Computed values

[r2SCAN] B2 WMo(100), top layer W, then Mo and, on the other side, top layer Mo, then W: average surface energy of the two slab faces = 3.97 J/m^2, half the trace of the mean surface stress tensor (tensile positive) = 2.8 N/m
[r2SCAN+rVV10] BaSrAs2(11-20) [P-62m, No. 189], top layer 2 Ba, then Ba and, on the other side, top layer Sr, then 2 Sr: average surface energy of the two slab faces = 0.72 J/m^2, filled surface-state level above E_v = 0.14 eV, half the trace of the mean surface stress tensor (tensile positive) = 0.4 N/m
[r2SCAN] Ba3Si6O9N4(10-10) [P3, No. 143], top layer O, then SiO and, on the other side, top layer Si, then N: average surface energy of the two slab faces = 1.36 J/m^2, filled surface-state level above E_v = 0.69 eV, bulk CBM minus lowest unoccupied surface-state energy = 1.12 eV, half the trace of the mean surface stress tensor (tensile positive) = 0.8 N/m
[r2SCAN+rVV10] Cd4Te3S(001) [Pmm2, No. 25], top layer half a plane of Cd, then TeS and, on the other side, top layer half a plane of Cd, then 2 Te: average surface energy of the two slab faces = 0.49 J/m^2, half the trace of the mean surface stress tensor (tensile positive) = 0.1 N/m
[r2SCAN] V4GaC3(10-11) [P63/mmc, No. 194], top layer V, then C (out of VC), Ga (out of VGa), V (out of VGa), V, V, C, C, VC, VGa, C, V (out of VGa) and V and, on the other side, top layer Ga (out of VGa), then V, V, C, VC, Ga (out of VGa), C, V (out of VGa), V, V (out of VC), V, C, C, C and VC: average surface energy of the two slab faces = 2.29 J/m^2, half the trace of the mean surface stress tensor (tensile positive) = 3.6 N/m
[r2SCAN] Y3Co11B4(0001) [P6/mmm, No. 191], top layer 3 Co, then YB2, 3 Co and YB2 and, on the other side, top layer YCo2, then 3 Co: average surface energy of the two slab faces = 2.14 J/m^2, half the trace of the mean surface stress tensor (tensile positive) = 0.3 N/m
[r2SCAN+rVV10] CuGeAsTe(01-12) [R3m, No. 160], top layer CuGe, then AsTe and, on the other side, top layer AsTe, then CuGe: average surface energy of the two slab faces = 0.45 J/m^2, half the trace of the mean surface stress tensor (tensile positive) = 1.9 N/m
[r2SCAN] Sr3Nb4O12(110) [Im-3, No. 204], top layer half a plane of O, then 2 O and Sr2Nb2O2 and, on the other side, top layer half a plane of O, then O: average surface energy of the two slab faces = 1.51 J/m^2, half the trace of the mean surface stress tensor (tensile positive) = 0.3 N/m
[r2SCAN] Sc3IrZn2(110) [Cmmm, No. 65], top layer Sc, then Zn, Sc and Ir and, on the other side, top layer Zn, then Sc and Ir: average surface energy of the two slab faces = 1.64 J/m^2, half the trace of the mean surface stress tensor (tensile positive) = 0.4 N/m
[r2SCAN] Co2FeSi(111) [Fm-3m, No. 225], top layer Co, then Si and, on the other side, top layer Fe, then Co: average surface energy of the two slab faces = 2.68 J/m^2, half the trace of the mean surface stress tensor (tensile positive) = 3.5 N/m
[r2SCAN] YCo5 [P6/mmm], (10-10) surface, ending in Co over 2 Co and, on the other side, ending in YCo over Co: average surface energy of the two slab faces = 1.88 J/m^2, half the trace of the mean surface stress tensor (tensile positive) = 1.3 N/m
[r2SCAN] CaP(10-11) [P-62m, No. 189], top layer half a plane of Ca, then CaP: average surface energy of the two slab faces = 0.93 J/m^2, filled surface-state level above E_v = 0.11 eV, half the trace of the mean surface stress tensor (tensile positive) = 0.5 N/m
[r2SCAN] skutterudite RhP3(110), top layer 2 P, then 2 Rh and, on the other side, top layer P, then 2 P: average surface energy of the two slab faces = 1.46 J/m^2, half the trace of the mean surface stress tensor (tensile positive) = 0.6 N/m
[r2SCAN+rVV10] Ba6Bi3O(221) [Cmc21, No. 36], top layer Ba, then Ba and Ba and, on the other side, top layer 2 Ba, then Ba: average surface energy of the two slab faces = 0.42 J/m^2, half the trace of the mean surface stress tensor (tensile positive) = 0.4 N/m
[r2SCAN] BiSc3S6(100) [P21/m, No. 11], top layer S, then Sc and S and, on the other side, top layer S, then Sc, S and S: average surface energy of the two slab faces = 0.55 J/m^2, bulk CBM minus lowest unoccupied surface-state energy = 0.21 eV, half the trace of the mean surface stress tensor (tensile positive) = 0.0 N/m
[r2SCAN] HfAu(101) [P4/nmm, No. 129], top layer half a plane of Hf, then Hf and, on the other side, top layer half a plane of Hf, then Au: average surface energy of the two slab faces = 2.07 J/m^2, half the trace of the mean surface stress tensor (tensile positive) = 2.4 N/m
[r2SCAN+rVV10] Ga4BiAs3(011) [Amm2, No. 38], top layer Ga, then Ga and 2 As and, on the other side, top layer BiAs, then 2 Ga: average surface energy of the two slab faces = 0.91 J/m^2, half the trace of the mean surface stress tensor (tensile positive) = 1.5 N/m
[r2SCAN] MoAl12(110) [Im-3, No. 204], top layer 2 Al, then 2 Al and Al and, on the other side, top layer 2 Al, then 2 Al and 2 Al: average surface energy of the two slab faces = 1.32 J/m^2, half the trace of the mean surface stress tensor (tensile positive) = 0.7 N/m
[r2SCAN] MgCu2-type ThRu2(111), top layer Ru, then Th and, on the other side, top layer Th, then 3 Ru: average surface energy of the two slab faces = 1.92 J/m^2, half the trace of the mean surface stress tensor (tensile positive) = 4.6 N/m
[r2SCAN] RhSn(111) [P213, No. 198], top layer Sn, then Rh and, on the other side, top layer 3 Rh, then 3 Sn: average surface energy of the two slab faces = 1.31 J/m^2, half the trace of the mean surface stress tensor (tensile positive) = 1.3 N/m
[r2SCAN+rVV10] Cu2CdGeTe2Se2(11-1) [C2, No. 5], top layer CdTeSe, then Ge and, on the other side, top layer CuTe, then CuSe: average surface energy of the two slab faces = 0.56 J/m^2, half the trace of the mean surface stress tensor (tensile positive) = 0.6 N/m
[r2SCAN] C15b CaMgNi4(111), top layer Ca, then 3 Ni and, on the other side, top layer Ni, then Mg: average surface energy of the two slab faces = 1.52 J/m^2, half the trace of the mean surface stress tensor (tensile positive) = 2.6 N/m
[r2SCAN] Ba2CaPt7B2 [R-3m], (10-11) surface, ending in half a plane of Pt over Ca and, on the other side, ending in half a plane of Pt over Ba: average surface energy of the two slab faces = 1.27 J/m^2, half the trace of the mean surface stress tensor (tensile positive) = 2.3 N/m
[r2SCAN] AuSnIrS3(001) [Cmcm, No. 63], top layer S, then Ir and, on the other side, top layer AuSnS, then S: average surface energy of the two slab faces = 0.52 J/m^2, half the trace of the mean surface stress tensor (tensile positive) = 0.1 N/m